First-principles data

DFT (PBEsol) predicts that a sheet of NbWS4 (on the lattice of NbWSe4) has a N(E) within ~0.2 eV of E_F of 0.395 states/eV per atom.
RPBE gives cubic Ag1 Al1 Co1 Ir1 in F-43m a N(E) within ~0.2 eV of E_F of 1.167 states/eV per atom, a ⟨v_F⟩ of 2.548 10⁵ m/s, a spin polarization around the Fermi energy of -69.98 % and a maximum local spin moment of 1.449 Bohr magnetons.